With RPBE, we obtain for an ordered alloy with indium at a site fraction x = 1/8 on the aluminum sublattice of AlN in P6₃mc, hexagonal (hexagonal wurtzite, P3m1-symmetric Al₇InN₈ cell with no net charge, shear deformation in the (10-10)[-12-10] system, otherwise stress-free) a τ_true(γ = 1.4%) of 1.51 GPa, a τ_true(γ = 3.5%) of 3.73 GPa, a τ_true(γ = 7%) of 7.26 GPa, a τ_true(γ = 10.5%) of 10.4 GPa, a τ_true(γ = 14%) of 13.0 GPa and a τ_true(γ = 17.5%) of 15.0 GPa.

Calculations on Cl in the fcc-Cu Σ9(111)/(-1-15)[1-10] asymmetric tilt GB (Cu-site substitution at the loosest site, GB area per solute 1.00 nm²) with r2SCAN meta-GGA (remark: this method missed its lab check) yield a solute segregation energy, referenced to a substitutional site in bulk Cu (negative values favour segregation) of -0.67 eV.

Calculations on the reaction Si-N + H2S → Si-SH + H-N of one molecule with one Si-N bond in non-crystalline Si₃N₄ (with the unreacted molecule near a typical 1.65 Å bond between the Si to be attacked (4 N neighbors) and the leaving N (2 Si neighbors, bond angle 129°)) with r2SCAN+rVV10 (remark: a learned potential made the glass) yield a Bader atomic charge Q of the attacked silicon centre of 3.11 e, a net Bader charge on the departing N of -2.23 e, a q_Bader(S of the molecule) of 0.13 e and a Bader charge on the transferred H atom of -0.14 e.

Calculations on an O atom (bonded to 2 In, 1 Ga and 1 Zn; 3.24 Å from the defect) at an O vacancy holding two H (charge +2; as one H on metal and a hydroxyl; the missing O was bonded to 2 In and 2 Zn; nearest metals In at 2.0 Å, Zn at 2.5 Å, In at 2.8 Å, Zn at 3.1 Å and Zn at 3.5 Å) in amorphous InGaZnO_x (In/Ga/Zn molar ratio 1/1/2) with LAK on r2SCAN geometries (remark: such values missed their lab check; a learned potential made the glass) yield a nuclear quadrupole coupling constant C_Q of ¹⁷O of 1.50 MHz.

Calculations on the reaction Al-O + NH3 → Al-NH2 + H-O of one molecule with one Al-O bond in amorphous HfAl2O5 (at one 1.8 Å bond picked for a low transition state, with the attacked Al bonded to 4 O, and the leaving O to 3 Al at angles of 120° and 131° to the bond) with PBE0-D3(BJ) on r2SCAN+rVV10 geometries (remark: barely checked against measurements; a learned potential made the glass; other bonds change too; probably about 0.2 eV too low, to judge by coupled cluster on molecules; the search is unsure in glasses with a metal; includes the molecule's move from another atom, where it may react more easily) yield an activation barrier ΔE‡ referenced to the molecule's most stable precursor state at the bond of 0.35 eV.

With r2SCAN-D4//ωB97X-D3(BJ), we obtain for the gas-phase dissociative electron attachment e⁻ + MoO2Cl(NMe2) → MoO2(NMe2) + Cl⁻ (remark: not checked against measurements) a minimum energy thermochemically required for the reaction at 0 K of 0.91 eV.

With LAK on r2SCAN geometries, we obtain for a Ga atom (bonded to 4 O; 3.66 Å from the defect) at an O vacancy (charge 0; the missing O was bonded to 1 In and 1 Ga; nearest metals Ga at 1.6 Å, In at 1.7 Å, Ga at 2.8 Å, Zn at 3.0 Å and Ga at 3.7 Å) in amorphous InGaZnO_x (In/Ga/Zn molar ratio 1/4/1) (remark: such values missed their lab check; a learned potential made the glass) a NQCC C_Q for Ga-71 of -12.5 MHz.

With LAK on r2SCAN geometries, we obtain for a Zn atom (neighbours O at 1.92, 1.97, 2.05 and 2.08 Å; nearest metal Zn at 2.87 Å; 4.37 Å from the defect) at an O vacancy (charge +1; the missing O was bonded to 4 Zn; nearest metals Zn at 2.0 Å, Zn at 2.0 Å, Zn at 2.1 Å, Zn at 2.2 Å and Zn at 2.8 Å) in gallium zinc oxide (amorphous, 1 Ga per 5 Zn) (remark: a learned potential made the glass; it may ionize in a larger cell; this form is never the stable one in HSE06) a Ns↑ − Ns↓ in the atom's PAW sphere of 0.005 electrons, an atomic p spin population (PAW sphere) of 0.002 electrons and a d-orbital spin population in the atom's PAW sphere of 0.000 electrons.

With RPBE on r2SCAN geometries, we obtain for Ni migration by the vacancy mechanism in TiN in Fm-3m (on N's site, paired with a vacancy of N) (remark: the same calculation in r2SCAN missed its lab check) a Q at fixed vacancy concentration of 2.42 eV.

Calculations on the band of the scissor of CH2 bonded to C and Si (one mode per cell) at the reacting site after the step O-H* + Si(nPr)Cl3 → O-Si(nPr)Cl2* + HCl on amorphous SiO₂ surface model (OH coverage = 4.1 nm⁻²) (simulation cell of 1.5 nm²) with DFT (PBEsol) (remark: such values missed their lab check in r2SCAN+rVV10; one small patch, and a learned potential made the glass; the product may have lower forms) yield a harmonic vibrational wavenumber ν̃ of 1359 cm^-1.

Calculations on a single phosphorus solute atom on a substitutional site 3.7 Å below the (100) surface of rhodium with rev-vdW-DF2 (remark: this method missed its lab check on pure metals) yield a reaction energy of P-for-Rh substitution by PH₃ gas, with 3/2 H₂(g) and solid Rh as by-products of -0.37 eV.

Calculations on the reaction In(HCOO)2* + HCOOH(g) → In(HCOO)3* + H* (on O) at a top In atom (originally bonded to 5 O) on clean In₂O₃(111) slab with the bixbyite structure (cell area 1.78 nm²) with rev-vdW-DF2//r2SCAN+rVV10 (remark: not checked against measurements; a state may be metastable; the last uptake includes an O atom's return to its site) yield a ΔE_uptake of the ligand of -0.88 eV.